| formula | case | functional | remark | result |
|---|---|---|---|---|
| P dopant on the N sublattice at the (21-30)-plane 180° domain wall in wurtzite GaN | stepped IDB* (a kink each 2½ cells), propagating through movement of those kinks, net defect charge 0, one defect in each 87 Å² of wall | LDA on r²SCAN+rVV10 geometries | not checked against measurements | binding energy to the wall (positive if they attract) 0.029 eV; size of its energy difference between the two domains 0.000 eV |
| O-site vacancy at the (010)-plane 180° domain wall in Pca2₁ orthorhombic Hf0.5Zr0.5O2 | with the tetragonal pattern kept and the polar layers in register, cations ordered in planes that alternate along c, at -1% biaxial strain across the polar axis, charge 0, defect at (0.25, 0.75, 0.25) of the non-polar parent's cell, 3-fold O site, one defect per 53 Å² of wall | HSE06 on r²SCAN+rVV10 geometries | not checked against measurements; the wall slides freely from some places; the wall is held partway through a step, so it depends on the defects' spacing | binding energy to the wall (positive if they attract) 0.124 eV |